Computed values

## CaTiIr2Ge [I-4m2]
PET-OMat-S (machine-learned potential) results
compression modulus: 126 GPa

## TlSbCl6 [C2/m]
PBEsol results
compression modulus: 7 GPa

## YScCu2 [Fm-3m]
HSE06 results
compression modulus: 76 GPa

## Pb2FeO2F2 [I4/mmm]
PET-OMat-S (machine-learned potential) results
compression modulus: 88 GPa

## CuIn2SnBi [P3m1]
PBEsol results
compression modulus: 55 GPa

## ZrSn2S5Se [P3m1]
MACE-MPA-0+D3(BJ) (machine-learned potential) results
compression modulus: 32 GPa

## Mg4GaNbO8 [F-43m]
PBEsol results
compression modulus: 154 GPa

## LiNbOsPb [F-43m]
LDA results
compression modulus: 176 GPa

## RbIBr [C2/m]
MACE-MPA-0 (machine-learned potential) results
compression modulus: 8 GPa

## In2GaAl3Sb6 [P-4m2]
PET-OMAD-S+D3(BJ) (machine-learned potential) results
compression modulus: 52 GPa

## HfTiZrPd [P4mm]
SevenNet-0 (machine-learned potential) results
compression modulus: 130 GPa

## CsRbMg2As2 [P4mm]
PBEsol results
compression modulus: 22 GPa

## Al5N2As3 [R3m]
PET-MAD-S 1.6 (machine-learned potential) results
compression modulus: 93 GPa

## MgHgO2 [R-3m]
LDA results
compression modulus: 116 GPa

## SnGe4SSe4 [R3m]
SevenNet-l3i5 (machine-learned potential) results
compression modulus: 33 GPa

## Ga4NAs2Bi [I-42m]
PET-OMat-S (machine-learned potential) results
compression modulus: 66 GPa